Simulation summary

With HSE06+D3, we obtain for SrSn2P2 in R-3m, #166 a volumetric mass density of 5.25 g/cm³ and an E_hull (compound itself excluded from the hull) of -39 meV atom⁻¹. Calculations on In2Sn3I2 in P-4m2, #115 with r²SCAN+rVV10 yield a volumetric mass density of 5.17 g/cm³, an E_hull (compound itself excluded from the hull) of 74 meV atom⁻¹ and a crystal binding energy relative to isolated atoms of 2.88 eV per atom.